- As substituting for Si at the Σ13 (510)[001] symmetric tilt grain boundary in diamond-cubic Si, in charge state +1, with 1.51 nm² of boundary area per solute atom: DFT-PBEsol (remark: not checked against measurements; no finite-size charge correction) segregation energy from a substitutional site in bulk Si (negative if bound) (most stable site) -0.17 eV